ReSnS₂Se₂, sheet by LDA+SOC (remark: doubtful) => work function 5.40 eV